According to r2SCAN+rVV10, the •Si≡Si3 defect near the HfO2/Si(001) interface (0.7 Å into the Si from interface 2, the lower (001) face of Si against HfO2, total charge 0, reaction: Si-H + NH3 → Si-NH2 + H2) (remark: one path at one site in one model; an end point may not be fully relaxed; the products have a lower arrangement; not checked against measurements) has an energy of the final state relative to the neutral passivated site alone and NH3 in the gas of -0.86 eV.

At the r²SCAN level, trigonal tantalum heminitride [#164] (remark: not checked against measurements) shows a bulk ballistic conductance per area at 300 K (along [1-210]) of 0.703 ×10¹⁵ S/m².

At the ωB97M-V//PBE0-D3(BJ) level, the gas-phase reaction Sr(Me-amd)2 + H2O → Sr(OH)(Me-amd) + HMe-amd (Me-amd: N,N'-dimethylacetamidinato) (remark: not checked against measurements) shows a Gibbs energy of reaction at 298 K and 1 bar of 16 kJ/mol, a Gibbs energy of reaction at 500 K and 1 bar of 4 kJ/mol and a Gibbs energy of reaction at 700 K and 1 bar of -8 kJ/mol.

At the r²SCAN level, an O atom (bonded to 4 In; 3.40 Å from the defect) at an O vacancy holding one H (charge -1; as H on metal; the missing O was bonded to 3 In; nearest metals In at 1.7 Å, In at 2.3 Å, In at 2.5 Å, In at 3.0 Å and In at 3.0 Å) in amorphous In-Zn oxide (In:Zn = 2:1) (remark: not checked against measurements; a learned potential made the glass; the structure isn't a minimum in HSE06; it may ionize in a larger cell; metals trap two of the electrons, and in HSE06 such forms are almost never as stable as charge +1; without the cell's charged background, about 0.2 eV higher per unit of positive charge; with the core hole its sign may differ) shows an initial-state O 1s binding-energy shift (relative to its element's mean in the defect-free film) of 0.20 eV and an initial-state O 1s binding-energy shift (relative to the same atom without the defect) of -0.22 eV.